First-principles data

decomposition of surface-bound CCHCHCHCCC to surface-bound CCCHCHCCC and hydrogen adatom on Mo(110) by RPBE//rev-vdW-DF2 (remark: the barrier may be far too high, as the path may not begin at the reactant's lowest pose) => E_a from the adsorbed reactant 0.61 eV
formation of NH2NH* and H* from N2H4* on the Ru(0001) slab with EtCp preadsorbed at a surface density of 1.9 nm⁻², surface cell area 1.59 nm² by RPBE//rev-vdW-DF2 (remark: the reactant is unbound in this method, so this means little) => E_a from the adsorbed reactant 1.00 eV
loss of one H atom from adsorbed CH3OH to the Rh(111) surface, leaving CH2OH* and H*, at a chlorine precoverage of 7.0 atoms per nm², surface cell area 1.01 nm² by optB88-vdW//rev-vdW-DF2 (remark: the same calculation in rev-vdW-DF2 missed its lab check on clean surfaces' barriers) => E_a from the adsorbed reactant 1.06 eV, transition-state energy relative to the separately adsorbed products 0.50 eV, E_TS relative to the gas-phase reactant 0.50 eV, change in apparent activation energy relative to the clean surface, both measured from the gas phase 0.41 eV
bond scission in adsorbed NHNH to give 2 NH* on Ir(111) by optB88-vdW//rev-vdW-DF2 (remark: the same calculation in rev-vdW-DF2 missed its lab check) => E_a from the adsorbed reactant 1.09 eV, E_TS relative to the gas-phase reactant -0.98 eV